First-principles data

Th2MnAl4 (Cmcm)
functional: PBE
density: 6.78 g/cm^3
decomposition energy ΔE<sub>d</sub> (compound minus competing phases): 58 meV per atom
cohesion energy: 4.64 eV per atom
DOS(E<sub>F</sub>): 0.43 per eV per atom

lithium europium arsenide (LiEuAs) (P6<sub>3</sub>/mmc)
functional: r²SCAN
density: 5.83 g/cm^3
decomposition energy ΔE<sub>d</sub> (compound minus competing phases): 6 meV per atom
cohesion energy: 3.41 eV per atom
DOS(E<sub>F</sub>): 0.16 per eV per atom

rubidium chromium chloride (Rb<sub>2</sub>CrCl<sub>4</sub>) (Cmce)
functional: r²SCAN+rVV10
density: 3.06 g/cm^3
decomposition energy ΔE<sub>d</sub> (compound minus competing phases): -8 meV per atom
cohesion energy: 3.51 eV per atom
measured: Rb2CrCl4 (phase not stated): density = 2.91 g/cm³

silver chromium oxide (Ag<sub>2</sub>Cr<sub>4</sub>O<sub>13</sub>) (P1)
functional: r²SCAN+U
density: 3.59 g/cm^3
decomposition energy ΔE<sub>d</sub> (compound minus competing phases): 38 meV per atom

Ba(OH)<sub>2</sub>·H<sub>2</sub>O (Pm)
functional: r²SCAN+rVV10
density: 4.19 g/cm^3
decomposition energy ΔE<sub>d</sub> (compound minus competing phases): 40 meV per atom
cohesion energy: 4.13 eV per atom
measured: Ba(OH)2(H2O) (phase not stated): density = 3.743 g/cm³ (298 K)

KTb(SO<sub>4</sub>)<sub>2</sub> (P-3m1)
functional: r²SCAN
density: 3.33 g/cm^3
decomposition energy ΔE<sub>d</sub> (compound minus competing phases): 36 meV per atom

rubidium potassium iridium oxide (Rb<sub>2</sub>KIrO<sub>6</sub>) (C2/m), NM calculation
functional: r²SCAN
density: 4.79 g/cm^3
cohesion energy: 3.76 eV per atom

copper chromium sulfide (CuCrS<sub>2</sub>) (R3m)
functional: r²SCAN+rVV10
density: 4.62 g/cm^3
decomposition energy ΔE<sub>d</sub> (compound minus competing phases): 14 meV per atom
cohesion energy: 4.28 eV per atom

sodium zinc germanide (Na<sub>2</sub>ZnGe) (Cmcm)
functional: r²SCAN
density: 3.33 g/cm^3
decomposition energy ΔE<sub>d</sub> (compound minus competing phases): -45 meV per atom
cohesion energy: 2.08 eV per atom
DOS(E<sub>F</sub>): 0.059 per eV per atom

rock-salt YSb (Fm-3m)
functional: r²SCAN
density: 5.85 g/cm^3
decomposition energy ΔE<sub>d</sub> (compound minus competing phases): -307 meV per atom
cohesion energy: 4.73 eV per atom
DOS(E<sub>F</sub>): 0.108 per eV per atom
measured: density = 5.97 g/cm³ (cubic), cohesive energy = 911 kJ/mol (heats of formation)

thallium gold sulfide (TlAuS<sub>3</sub>) (C2/c)
functional: r²SCAN+rVV10
density: 6.69 g/cm^3
decomposition energy ΔE<sub>d</sub> (compound minus competing phases): 47 meV per atom
cohesion energy: 3.22 eV per atom

lithium barium manganese arsenide (LiBaMn<sub>2</sub>As<sub>3</sub>) (Pmm2)
functional: r²SCAN
density: 4.92 g/cm^3
cohesion energy: 3.36 eV per atom
DOS(E<sub>F</sub>): 0.249 per eV per atom

potassium lithium niobium oxide (KLi<sub>2</sub>NbO<sub>4</sub>) (I-42m)
functional: r²SCAN
density: 3.29 g/cm^3
decomposition energy ΔE<sub>d</sub> (compound minus competing phases): 48 meV per atom
cohesion energy: 5.22 eV per atom

intermetallic Y<sub>11</sub>Sc<sub>2</sub>Ni<sub>6</sub> (Cm)
functional: r²SCAN
density: 5.04 g/cm^3
decomposition energy ΔE<sub>d</sub> (compound minus competing phases): 76 meV per atom
cohesion energy: 4.47 eV per atom
DOS(E<sub>F</sub>): 1.12 per eV per atom

CaMn3Si2 (P6/mmm)
functional: r²SCAN
density: 4.41 g/cm^3
decomposition energy ΔE<sub>d</sub> (compound minus competing phases): 94 meV per atom
cohesion energy: 3.85 eV per atom
DOS(E<sub>F</sub>): 0.49 per eV per atom

(SOCl2)(Cl2) (Cm)
functional: r²SCAN+D4
density: 1.84 g/cm^3
decomposition energy ΔE<sub>d</sub> (compound minus competing phases): 34 meV per atom

potassium sodium lead selenide (KNaPb<sub>2</sub>Se<sub>3</sub>) (Cc)
functional: r²SCAN+rVV10
density: 5.27 g/cm^3
decomposition energy ΔE<sub>d</sub> (compound minus competing phases): 61 meV per atom
cohesion energy: 3.22 eV per atom

gallium hafnium sulfide (Ga<sub>2</sub>HfS<sub>4</sub>) (P6<sub>3</sub>/mmc)
functional: r²SCAN+rVV10
density: 4.83 g/cm^3
decomposition energy ΔE<sub>d</sub> (compound minus competing phases): 1 meV per atom
cohesion energy: 4.79 eV per atom

calcium cobalt nickel silicide (Ca<sub>2</sub>CoNiSi<sub>6</sub>) (Amm2)
functional: r²SCAN
density: 3.65 g/cm^3
decomposition energy ΔE<sub>d</sub> (compound minus competing phases): 62 meV per atom
cohesion energy: 4.59 eV per atom
DOS(E<sub>F</sub>): 0.42 per eV per atom

BaNdCuS3 (Cmcm)
functional: PBE
density: 4.95 g/cm^3
decomposition energy ΔE<sub>d</sub> (compound minus competing phases): -66 meV per atom

ordered Cs<sub>0.5</sub>Li<sub>0.5</sub>MnSb (I4mm)
functional: r²SCAN+rVV10
density: 4.91 g/cm^3
cohesion energy: 2.98 eV per atom

TiV3Al2C2 (P3m1)
functional: r²SCAN
density: 4.71 g/cm^3
decomposition energy ΔE<sub>d</sub> (compound minus competing phases): 5 meV per atom
cohesion energy: 5.77 eV per atom
DOS(E<sub>F</sub>): 0.52 per eV per atom

cesium gold bromide (Cs<sub>2</sub>AuBr) (R-3m)
functional: r²SCAN+rVV10
density: 4.86 g/cm^3
decomposition energy ΔE<sub>d</sub> (compound minus competing phases): 77 meV per atom
cohesion energy: 2.83 eV per atom

ScMnGa (P4122)
functional: r²SCAN
density: 5.52 g/cm^3
cohesion energy: 3.83 eV per atom
DOS(E<sub>F</sub>): 0.78 per eV per atom